Calculated properties

Crystal; Symmetry; Method; Shortest Mg–F distance [Å]; Shortest Ag–F distance [Å]; Shortest Sr–F distance [Å]
tetragonal SrAgMgF₆; P4₂nm; DFT-r2SCAN; 1.95; 2.11; 2.32